Calculated properties

[PBE] GeAs₂STe₃ (Imm2, #44), under 1 GPa: d_max from S to its first coordination shell = 2.335 Å, (V − V_0)/V_0 = -2.693 %
[PBE] CdZn₂S₃ (Imm2, #44), ε_biax = +0.5% in the (100) plane: d_max from S to its first coordination shell = 2.569 Å, perpendicular strain ε_⊥ along the (100) normal = -0.390 %
[PBEsol] anhydrite (anhydrous calcium sulfate) (Cmcm, #63), ε_biax = -4.5% in the (010) plane: d_max from S to its first coordination shell = 1.478 Å, perpendicular strain ε_⊥ along the (010) normal = 2.720 %
[PBE] AgInSeS (I2₁2₁2₁, #24): d_max from S to its first coordination shell = 2.561 Å
[PBE] ordered Zn₀.₅Hg₀.₅S₀.₅Te₀.₂₅Se₀.₂₅ (Pm, #6), ε_biax = -1% in the (001) plane: d_max from S to its first coordination shell = 2.614 Å, perpendicular strain ε_⊥ along the (001) normal = 0.940 %
[PBEsol] BaVO2S (Pmm2), +2.25% uniaxial strain along [010]: d_max from S to its first coordination shell = 2.365 Å
[PBE+D3(BJ)] WSSe (Pm, #6), ε_biax = -3.6% in the (001) plane: d_max from S to its first coordination shell = 2.396 Å, perpendicular strain ε_⊥ along the (001) normal = 1.360 %
[PBE] ZrWS₂ (Pmm2, #25), uniaxial strain ε = -3% along [010]: d_max from S to its first coordination shell = 2.572 Å, strain averaged over the two transverse directions = 1.096 %
[PBEsol] Sn₃S₂Se (Immm, #71), ε_biax = -3% in the (100) plane: d_max from S to its first coordination shell = 2.873 Å, perpendicular strain ε_⊥ along the (100) normal = 2.500 %
[r2SCAN+rVV10] Ge4STe3 (Pm), +3% biaxial strain in the (010) plane: d_max from S to its first coordination shell = 2.540 Å, perpendicular strain ε_⊥ along the (010) normal = -1.395 %
[PBE] Cd5S3SeTe (Imm2), at 6 GPa: d_max from S to its first coordination shell = 2.509 Å, (V − V_0)/V_0 = -9.546 %
[PBE] marcasite FeS2 (Pnnm), +2% biaxial strain in the (001) plane: d_max from S to its first coordination shell = 2.305 Å, perpendicular strain ε_⊥ along the (001) normal = -0.955 %